DFT results

Compound  Space group  System  Method  (PF/τ)_max (900 K, abs(S) ≥ 100 μV/K) [×10¹⁰ W/(m K² s)]
defect chalcopyrite CdAl2Se4  I-4  negative charge carriers (e⁻)  r2SCAN+SOC  9.8